{"compound": "In2Ga4As5N", "space_group": "Cm", "method": "PBE+D3", "mean atomic volume [A^3/atom]": 23}
{"compound": "SnGeSi₂O₈", "space_group": "P1, triclinic", "method": "PBE", "average distance between Sn and its 4 nearest neighbours [angstrom]": 1.960}
{"compound": "Pb₂SeTe(110) surface", "space_group": "P4mm, tetragonal", "system": "thickness t = 12.7 Å", "method": "LDA", "electron affinity [eV]": 4.1}
{"compound": "GeSi3O8", "space_group": "Immm", "system": "neutral Ge-on-Si antisite (site 2 of 2), 48-atom cell", "method": "PBEsol", "theoretical max. energy gap near EF [eV]": 3.784, "theoretical highest occupied to lowest unoccupied eigenvalue gap [eV]": 3.784}
{"compound": "Ge₃Si₃N₈", "space_group": "P6̄, hexagonal", "system": "antimony incorporated on the germanium sublattice (Sb_Ge), doped with 16.7% antimony", "method": "PBE", "theoretical max. energy gap near EF [eV]": 1.784, "theoretical highest occupied to lowest unoccupied eigenvalue gap [eV]": 0.000}
{"compound": "fcc Ni(110) surface", "system": "thickness t = 3.7 Å", "method": "PBEsol", "total magnetic moment per atom [Bohr magnetons per atom]": 0.8}
{"compound": "W4SeS7", "space_group": "R3m", "method": "HSE06@PBE", "theoretical lowest direct bandgap [eV]": 2.068}
{"compound": "Au₂Cu(0001) surface", "space_group": "P3̄m1, trigonal", "system": "thickness t = 13.4 Å", "method": "LDA", "γ_surf [J/m^2]": 1.0}
{"compound": "LuAlTa₂O₈", "space_group": "Immm, orthorhombic", "method": "SevenNet-0 (machine-learned potential)", "Hill-averaged shear modulus GH [GPa]": 86.75, "Hill Young's modulus EH [GPa]": 224.1, "highest phonon frequency at q = 0 for the cell used in the calculation [cm^-1]": 798.1, "VRH Poisson's ratio": 0.291, "longitudinal wave velocity of the polycrystalline aggregate [km s⁻¹]": 6.025, "isotropic aggregate VS [km s⁻¹]": 3.270}
{"compound": "LaAgF4", "space_group": "R-3m", "system": "(11-20) surface, 8.3 Å film", "method": "HSE06@PBE", "electron affinity [eV]": 2.4}
{"compound": "Mg8SiGe3", "space_group": "Pm-3m", "system": "neutral Mg vacancy, 24-atom cell", "method": "r2SCAN", "mean radial displacement of the defect's first coordination shell (positive outward) [angstrom]": 0.044, "largest displacement of a host atom [angstrom]": 0.137}
{"compound": "NiSi", "space_group": "Pmmn", "method": "PBEsol", "D(E) averaged from about 0.2 eV below to about 0.2 eV above EF [states/eV per atom]": 0.273, "mean carrier speed at the Fermi energy [10⁵ m/s]": 5.899}
{"compound": "Cd₅ZnSe₃Te₃", "space_group": "Cm, monoclinic", "system": "neutral cadmium vacancy (V_Cd) (site 1 of 5), 36-site supercell, all Δμ = 0 relative to the elemental phases", "method": "r2SCAN", "defect formation enthalpy ΔHf [eV]": 3.2}
{"compound": "BiSb5Se3Te6", "space_group": "Cm", "system": "sheet, 2 layers", "method": "PBE", "theoretical E_gap [eV]": 0.5}
{"compound": "In₃GaSe₃S", "space_group": "Pm, monoclinic", "method": "PBE+D3(BJ)", "incompressibility [GPa]": 29}
{"compound": "Pb4SeS3", "system": "sheet", "method": "LDA", "remark": "doubtful", "ionisation energy [eV]": 6.9}